{"compound": "AuPd", "space_group": "C2/m", "system": "O_i^{0}, Pd-rich case, periodic cell with 36 atoms", "method": "GGA-PBEsol", "formation enthalpy [eV]": 1.28}
{"compound": "SnPd2Ba5", "space_group": "Fmmm", "system": "Vac_Pd^{0} (site 2 of 2), 32-atom supercell, referenced to the pure elements", "method": "GGA-PBEsol", "formation enthalpy [eV]": 1.39}
{"compound": "La6SiGe2Se3", "space_group": "C2/m", "system": "Si_Ge^{0}, 36-atom supercell, referenced to the pure elements", "method": "HSE", "remark": "doubtful: it includes the strain energy of another functional's geometry", "formation enthalpy [eV]": 0.46}
{"compound": "Al4PdPt3Sr2", "space_group": "P-4m2", "system": "Vac_Al^{0} (site 1 of 3), 30-atom supercell, referenced to the pure elements", "method": "HSE", "remark": "doubtful: it includes the strain energy of another functional's geometry", "formation enthalpy [eV]": 2.08}
{"compound": "CoV3Hf2", "space_group": "R-3m", "system": "B_i^{0}, 24-atom supercell, referenced to the pure elements", "method": "HSE", "remark": "doubtful: it includes the strain energy of another functional's geometry", "formation enthalpy [eV]": 0.19}
{"compound": "Sr2LaRh", "space_group": "Cm", "system": "neutral La interstitial, 36-atom cell, from the pure elements", "method": "GGA-PBEsol", "formation enthalpy [eV]": 1.00}
{"compound": "NbTaLu2O8", "space_group": "P2", "system": "Vac_O^{0} (site 4 of 4), 24-atom supercell, referenced to the pure elements", "method": "r²SCAN", "formation enthalpy [eV]": 6.58}
{"compound": "Mg2Cd2Se3Te", "space_group": "R3m", "system": "neutral Cu interstitial, 32-atom cell, from the pure elements", "method": "HSE", "remark": "doubtful: it includes the strain energy of another functional's geometry", "formation enthalpy [eV]": 1.86}
{"compound": "Ta2Ba2O7", "space_group": "Cmcm", "system": "Vac_Ba^{0} (12-fold site), 44-atom supercell, referenced to the pure elements", "method": "r²SCAN", "formation enthalpy [eV]": 10.08}
{"compound": "GaNbTiC", "space_group": "P6_3mc", "system": "Ti_Nb^{0}, 32-atom supercell, referenced to the pure elements", "method": "r²SCAN", "formation enthalpy [eV]": -0.43}
{"compound": "CuIr4Y2P3", "space_group": "P-4m2", "system": "Vac_Cu^{0}, 40-atom supercell, referenced to the pure elements", "method": "r²SCAN+SOC", "remark": "doubtful: it includes the strain energy of another functional's geometry", "formation enthalpy [eV]": -0.47}
{"compound": "NbCs2SBr5", "space_group": "I4mm", "system": "Vac_Br^{0} (site 1 of 2), 36-atom supercell, referenced to the pure elements", "method": "LDA", "remark": "doubtful: it includes the strain energy of another functional's geometry", "formation enthalpy [eV]": 2.04}
{"compound": "ScAuGa", "space_group": "P-6m2", "system": "neutral Au-on-Sc antisite (site 2 of 2), 36-atom cell, from the pure elements", "method": "r²SCAN", "formation enthalpy [eV]": 2.28}
{"compound": "Au3K2CsSb2", "space_group": "R-3m", "system": "Cs_K^{0}, 32-atom supercell, referenced to the pure elements", "method": "LDA", "remark": "doubtful: it includes the strain energy of another functional's geometry", "formation enthalpy [eV]": -0.22}
{"compound": "AgPd2RhMg4", "space_group": "R-3m", "system": "Ag_Pd^{0}, 32-atom supercell, referenced to the pure elements", "method": "OFR2", "remark": "doubtful: it includes the strain energy of another functional's geometry", "formation enthalpy [eV]": 0.97}
{"compound": "In2Ga5AlP8", "space_group": "P3m1", "system": "neutral In-on-Ga antisite (site 3 of 5), 48-atom cell, from the pure elements", "method": "GGA-PBEsol", "formation enthalpy [eV]": 0.41}